Computed values

r²SCAN ΔSCF on r²SCAN+rVV10 geometries gives a surface O atom (bonded to H and Zn, and to C of the adsorbate; donating an H bond to O; 0.6 Å above the adsorbate-free surface's top heavy atom) beside intact adsorbed HCOOH on hydroxylated wz-ZnO(0001) (5.6 μ-OH nm⁻²) (adsorbed at an areal density of 0.92/nm²) (remark: the slab has an unscreened polarization field; the slab's own field lowers the top's lines by roughly 0.2 eV against the substrate's; at best metastable, as a reacted form is lower; a bond of the surface opens) a BE(O 1s) relative to E<sub>vac</sub> of the surface prior to adsorption (single-line experimental calibration) of 535.79 eV, an O 1s binding energy shift relative to the substrate peak of 2.51 eV and an O 1s core-level shift excluding final-state screening, relative to the same line of the substrate of 1.24 eV.
PBEsol ΔSCF on r²SCAN+rVV10 geometries gives an O atom (bonded to Ru; accepting an H bond from O) of intact adsorbed RuO4 on (-111)-oriented monoclinic HfO<sub>2</sub> with a hydroxylated surface holding 2.3 terminal OH, 2.3 bridged OH and 2.3 H<sub>2</sub>O per square nanometre (adsorbed at an areal density of 0.76/nm²) (remark: its lab check passed, but had no case like this; a bond of the surface opens; less sure, as electrons probably drifted into a level that the hole pulls down) a BE(O 1s) relative to E<sub>vac</sub> of the surface prior to adsorption (single-line experimental calibration) of 535.49 eV and an O 1s binding energy shift relative to the substrate peak of 0.60 eV.